| crystal | system | functional | remark | E_seg at the most stable site (reference: most stable site in bulk Cu, negative = bound) [eV] |
|---|---|---|---|---|
| S at the fcc Cu Σ13(431)[-111] STGB | 1.02 solute atoms per nm² | r²SCAN | this method missed its lab check | -1.09 |